1. Y2CrTaO7 (Imma, #74): r²SCAN+U bulk modulus 195 GPa
2. CsCuPTeSe2 (P21/c, #14): r2SCAN calculated band gap E_g 1.48 eV
3. AuInGa (R-3m, #166): r²SCAN, for the best-conducting or the mean polarisation lowest plasmon resonance energy (max-conductivity or avg. polarization) 10.97 eV
4. SnTe (P63mc), (11-24) surface: r²SCAN+rVV10 surface energy σ 0.40 J m⁻²
5. Cs3H2I (01-12) surface (P-3m1, #164): r²SCAN+rVV10 surface energy σ 0.14 J m⁻²
6. SrRh2B2 (Fddd), spin-orbit: if heavy: r²SCAN with the coupling to phonons Sommerfeld constant from r2SCAN with any spin-orbit coupling correction included 2.35 mJ/(mol K²)
7. TaNbN2 (P-6m2, #187): r2SCAN net magnetization 0.00 μ_B/atom
8. Cu15Zn8GeS24 (11-20) surface (P3m1, #156): r2SCAN work function 5.79 eV
9. AcPdGe3 (I4mm): PBEsol modulus of rigidity 46 GPa, modulus of elasticity 119 GPa
10. SrHfS3 (R-3): HSE06 calculated smallest direct band-gap energy E_g,dir 3.51 eV
11. Mg13Se7S6 (R-3m, #166): HSE06 Λ at κ_cum/κ_L = 0.5 (HSE06 phonon BTE, 300 K) 16.3 nm, average lattice thermal conductivity without isotope scattering at room temperature from the Boltzmann transport equation using HSE06 4.21 W m-1 K-1, four-phonon scattering fraction for heat-carrying phonons at room temperature (BTE, HSE06) 11.3 %
12. Pb2Bi2Ti4O13 (Imm2, #44): r²SCANh net magnetization 0.00 μ_B/atom
13. Cd4Se3S (Pmn21, #31): HSEsol electronic part of the relative permittivity (ε_el) 5.89, lowest optical phonon frequency at Γ 36 1/cm, ω_max(Γ) with LO–TO splitting 289 1/cm
14. BaGa3AlThN6 (P1, #1): PBEsol, of the electrons alone, at long wavelengths refraction index 2.604, n_max − n_min 0.088
15. ScZr3N (Pm-3m, #221): r2SCAN modulus of rigidity 64 GPa, modulus of elasticity 165 GPa
16. BiWSbO6 (Pca21, #29): r²SCAN+rVV10 mean atomic volume 13.4 A^3/atom